Os_Al in α-alumina (charge +3, spin 1, about C1 symmetry, nucleus: O with 1 Os at 1.90 Å and 3 Al at 1.91 to 2.10 Å, 1.9 Å from the atom with the most spin) was studied in r2SCAN on HSE06 geometries (remark: in a test radical the isotropic part was over 25% off the all-electron value), where its isotropic ¹⁷O hyperfine coupling a equals -12.4 MHz and its axial ¹⁷O hyperfine coupling b (A∥ = a + 2b) equals 7.45 MHz.